crystal; symmetry; theory; ΔHf [eV per atom]
sodium manganese titanium selenide (Na3MnTi2Se6); P-1, #2; DFT-r2SCAN; -1.30
Cu2V2O7; C2/m; r2SCAN+U; -1.78
CaCoIrSi2; I-4m2; DFT-r2SCAN; -0.79
Li2CoMn(PO4)2; P21/m; r2SCAN+U; -2.40
Ni-In compound Ni5In3; Cmmm, #65; DFT-r2SCAN; -0.06
strontium ruthenium rhodium arsenide (SrRuRhAs2); I-4m2, #119; DFT-r2SCAN; -0.86
chromium titanium selenide (CrTiSe3); P2_1/m, #11; DFT-r2SCAN; -1.10
Cs2TiO2S; Cmcm, #63; DFT-r2SCAN; -2.34
Cs2Ti6O13; C2/m; DFT-r2SCAN; -3.16
scandium silicide (Sc3Si); Pnma, #62; DFT-r2SCAN; -0.49
zinc beryllium fluoride (ZnBe2F6); C2/c, #15; DFT-r2SCAN; -3.18
Pu2Ru2CP2; C2/m; DFT-r2SCAN; -0.91
calcium cobalt tungsten oxide (Ca2CoWO6); R3, #146; r2SCAN+U; -2.61
molybdenum cobalt boride (Mo2CoB2); P4/mbm, #127; DFT-r2SCAN; -0.38
Mg-Ru-Ga compound MgRuGa; Amm2, #38; DFT-r2SCAN; -0.26
copper nickel fluoride (CuNiF4); Cmmm, #65; r2SCAN+U; -2.05
KTlGa2Br8; R-3; r2SCAN+rVV10; -1.16
ReBr5; P-1; r2SCAN+rVV10; -0.36
uranium niobium oxide (UNbO5); P222_1, #17; r2SCAN+U; -3.25
ThP4O12; P-1, #2; DFT-r2SCAN; -2.70
GeBr2; Cmce, #64; r2SCAN+rVV10; -0.54
Sc3Au4Ge2Si2; Immm, #71; DFT-r2SCAN; -0.60
calcium gold fluoride (CaAu2F8); P4/mcc, #124; DFT-r2SCAN; -2.07
scandium cobalt germanide (ScCo2Ge4); Pnma, #62; DFT-r2SCAN; -0.30